First-principles data

amorphous In-Ga mixed oxide with a molar In-to-Ga ratio of 2:1, Ga atom (bonded to 5 O; 3.89 Å from the defect) at an O vacancy holding one H (charge -1; as H on metal; the missing O was bonded to 4 In; nearest metals In at 2.1 Å, In at 2.2 Å, In at 2.3 Å, In at 2.4 Å and Ga at 2.7 Å) / r²SCAN (remark: such values missed their lab check; a learned potential made the glass; it may ionize in a larger cell; metals trap two of the electrons, and in HSE06 such forms are almost never as stable as charge +1) / ⁷¹Ga quadrupole coupling C_Q (eQV_zz/h): -10.7 MHz / η (EFG): 0.46
aqueous cleavage of the Ge-H bond of GeH2(GeH3)-H (a cluster model of germanium) by acid hydrolysis with H3O⁺, 3 extra explicit H2O, [etchant] = 1 M, direct route, no adduct / r2SCAN-D4/SMD//B3LYP-D4 (remark: this method missed its lab check) / G(reactant complex) − G(separated reactants) at 25 °C: 30.3 kJ/mol / ΔGTS relative to the free reactants at 25 °C (Ge–O formed, Ge–H broken, 2 H transferred): 132.7 kJ/mol / relative free energy of the product complex (PC) at 25 °C, with the sum of the isolated reactants set to zero: 28.4 kJ/mol